YMgPt (space group P-62m) | r²SCAN | total DOS at the Fermi energy calculated with SOC 0.76 per eV per atom | cohesive energy including spin-orbit coupling 4.64 eV per atom